At the SCAN level, NbTaZrON4 (Cmc2_1) shows a formation energy per atom of -1.71 eV atom⁻¹.

At the DFT-r2SCAN level, Sc5GeTe4 (I4/m) shows a formation energy per atom of -1.27 eV atom⁻¹.